Calculated properties

| formula | symmetry | functional | theoretical lowest direct bandgap [eV] |
|---|---|---|---|
| ReTe2Cl4 | I-4 | HSE06 | 3.06 |